Calculated properties

At the r²SCAN+rVV10 level, a short-circuited RhAl(110)/wurtzite AlN(0001)/RhAl(110) capacitor (8 cation planes thick, CsCl-type RhAl strained to fit the film, abrupt single-domain model, polarized from bottom to top, with one N moved from the film's outermost layer into the electrode at the bottom interface, one per 83 Å², neutral cell, planes counted from the interface that the polarization points away from) (remark: not checked against measurements; the electrode is strained by up to 6.4%; an electrode reconstructed) shows an average atoms-in-molecules (AIM) charge per cation in cation layer 7 of 2.40 e and an average atoms-in-molecules (AIM) charge per cation in cation layer 8 of 2.22 e.
According to r²SCAN+rVV10, the short-circuited NiSi2(001)/wz-AlN(0001)/NiSi2(001) heterostructure with each electrode terminated by its Ni plane (8 cation planes thick, fluorite-type NiSi2 strained to fit the film, abrupt single-domain model, polarized from bottom to top, with one N vacancy in the outermost layer at the top interface, one per 75 Å², neutral cell, planes counted from the interface that the polarization points away from) (remark: not checked against measurements; an electrode reconstructed) has an average atoms-in-molecules (AIM) charge per cation in cation layer 7 of 2.37 e and an average atoms-in-molecules (AIM) charge per cation in cation layer 8 of 2.22 e.
At the r²SCAN+rVV10 level, a shorted capacitor of tetragonal (P4mm) PbTiO3 (001) on SrO-ended SrRuO3(001) and under Au(001) (17 cation planes thick, ending in TiO2, cubic perovskite SrRuO3 and fcc Au strained to fit the film, abrupt single-domain model, polarized away from the top interface, planes counted from the interface that the polarization points away from) (remark: not checked against measurements; the top electrode is strained by up to 5.7%) shows an average atoms-in-molecules (AIM) charge per cation in cation layer 7 of 2.32 e, an average atoms-in-molecules (AIM) charge per cation in cation layer 8 of 1.44 e, an average atoms-in-molecules (AIM) charge per cation in cation layer 9 of 2.32 e, an average atoms-in-molecules (AIM) charge per cation in cation layer 10 of 1.44 e, an average atoms-in-molecules (AIM) charge per cation in cation layer 11 of 2.32 e and an average atoms-in-molecules (AIM) charge per cation in cation layer 12 of 1.43 e.
According to r²SCAN+rVV10, a shorted capacitor of polar (Pca21) ZrO2 (001) between Mo(110) electrodes (8 cation planes thick, bcc Mo strained to fit the film, abrupt single-domain model, polarization counted from cubic fluorite, with 1/2 O added for each outermost cation at its top interface, polarized toward the top interface, planes counted from the interface that the polarization points away from) (remark: not checked against measurements) has an average atoms-in-molecules (AIM) charge per cation in cation layer 7 of 2.68 e and an average atoms-in-molecules (AIM) charge per cation in cation layer 8 of 2.46 e.
At the r²SCAN+rVV10 level, the short-circuited TiN(111)/wz-Al0.67Sc0.33N(0001)/TiN(111) heterostructure with each electrode terminated by its Ti plane (8 cation planes thick, ordered alloy with zigzag chains of the rarer cation, rock-salt TiN strained to fit the film, single domain, with Y in place of all the outermost cations at its top interface, polarized toward the top interface, planes counted from the interface that the polarization points away from) (remark: not checked against measurements; the electrode is strained by up to 5.6%; an interface reacted) shows an average atoms-in-molecules (AIM) charge per cation in cation layer 7 of 1.58 e and an average atoms-in-molecules (AIM) charge per cation in cation layer 8 of 1.48 e.
According to r²SCAN+rVV10, a short-circuited metal-insulator-metal stack (metal: Pt(111), insulator: wurtzite Al0.67Sc0.33N(0001)) (8 cation planes thick, ordered alloy with zigzag chains of the rarer cation, fcc Pt strained to fit the film, abrupt single-domain model, with Sc in place of all the outermost cations at its top interface, polarized toward the top interface, planes counted from the interface that the polarization points away from) (remark: not checked against measurements) has an average atoms-in-molecules (AIM) charge per cation in cation layer 7 of 2.23 e and an average atoms-in-molecules (AIM) charge per cation in cation layer 8 of 1.80 e.
At the r²SCAN+rVV10 level, a shorted ferroelectric capacitor whose IrO2(101) electrodes meet the P4mm PbZr0.5Ti0.5O3(001) film with their O planes (11 cation planes thick, ending in (Zr,Ti)O2, ordered alloy, rutile IrO2 strained to fit the film, abrupt single-domain model, planes counted from the interface that the polarization points away from) (remark: not checked against measurements; the electrode is strained by up to 5.9%; an electrode reconstructed) shows an average atoms-in-molecules (AIM) charge per cation in cation layer 7 of 2.47 e, an average atoms-in-molecules (AIM) charge per cation in cation layer 8 of 1.40 e, an average atoms-in-molecules (AIM) charge per cation in cation layer 9 of 2.47 e, an average atoms-in-molecules (AIM) charge per cation in cation layer 10 of 1.36 e and an average atoms-in-molecules (AIM) charge per cation in cation layer 11 of 2.43 e.
At the r²SCAN+rVV10 level, a shorted capacitor of tetragonal (P4mm) PbZr0.5Ti0.5O3 (001) between Ru(0001) electrodes (11 cation planes thick, ending in PbO, ordered alloy, hcp Ru strained to fit the film, single domain, planes counted from the interface that the polarization points away from) (remark: not checked against measurements; an interface reacted) shows an average atoms-in-molecules (AIM) charge per cation in cation layer 7 of 1.39 e, an average atoms-in-molecules (AIM) charge per cation in cation layer 8 of 2.45 e, an average atoms-in-molecules (AIM) charge per cation in cation layer 9 of 1.39 e, an average atoms-in-molecules (AIM) charge per cation in cation layer 10 of 2.45 e and an average atoms-in-molecules (AIM) charge per cation in cation layer 11 of 0.91 e.
At the r²SCAN+rVV10 level, the short-circuited W(110)/Pca2_1-Hf0.5Zr0.5O2(001)/W(110) heterostructure (8 cation planes thick, ordered alloy, bcc W strained to fit the film, single domain, polarization counted from cubic fluorite, with Ga in place of all the outermost cations and 1/2 O removed for each outermost cation at its top interface, polarized toward the top interface, planes counted from the interface that the polarization points away from) (remark: not checked against measurements; an interface reacted) shows an average atoms-in-molecules (AIM) charge per cation in cation layer 7 of 2.67 e and an average atoms-in-molecules (AIM) charge per cation in cation layer 8 of 1.07 e.
At the r²SCAN+rVV10 level, an MFM capacitor at V = 0 (film: Pca21 HfO2 (001), both electrodes: TiN (111) with Ti termination) (8 cation planes thick, rock-salt TiN strained to fit the film, abrupt single-domain model, polarization counted from cubic fluorite, with 1 O added for each outermost cation at its top interface, polarized away from the top interface, planes counted from the interface that the polarization points away from) (remark: not checked against measurements) shows an average atoms-in-molecules (AIM) charge per cation in cation layer 7 of 2.64 e and an average atoms-in-molecules (AIM) charge per cation in cation layer 8 of 1.91 e.
At the r²SCAN+rVV10 level, a short-circuited metal-insulator-metal stack (metal: Pt(111), insulator: wurtzite AlN(0001)) (8 cation planes thick, fcc Pt strained to fit the film, abrupt single-domain model, with 1/3 N removed and 1/3 O added for each outermost cation at its top interface, polarized toward the top interface, planes counted from the interface that the polarization points away from) (remark: not checked against measurements; an electrode reconstructed) shows an average atoms-in-molecules (AIM) charge per cation in cation layer 7 of 2.40 e and an average atoms-in-molecules (AIM) charge per cation in cation layer 8 of 2.35 e.
According to r²SCAN+rVV10, the short-circuited W(110)/Pca2_1-ZrO2(001)/W(110) heterostructure (8 cation planes thick, bcc W strained to fit the film, abrupt single-domain model, polarization counted from cubic fluorite, with 1/2 H added for each outermost cation at its top interface, polarized away from the top interface, planes counted from the interface that the polarization points away from) (remark: not checked against measurements) has an average atoms-in-molecules (AIM) charge per cation in cation layer 7 of 2.67 e and an average atoms-in-molecules (AIM) charge per cation in cation layer 8 of 2.29 e.